Calculated properties

Sc2InN3 in P-3m1, trigonal | r²SCAN | volume: 11.8 Å³/atom
AgBr in P63/mmc, hexagonal | AFQMC on cohesion (against r2SCAN+rVV10) | correction by AFQMC to the cohesive energy: -0.13 eV per atom